First-principles data

| Crystal | Space group | System | Theory | Remark | Quadrupole coupling eQVzz/h of ¹⁷O [MHz] |
|---|---|---|---|---|---|
| monoclinic hafnium oxide | No. 14 | niobium-tin pair (Nb(Hf)–Sn(Hf)), charge -2, spin 1/2, about C1 symmetry, nucleus: O with 3 Hf at 2.07 to 2.32 Å and 1 Nb at 2.27 Å, 2.27 Å from the atom with the most spin | r2SCAN on HSE06 geometries | the sign means little, as η is near 1 | -1.24 |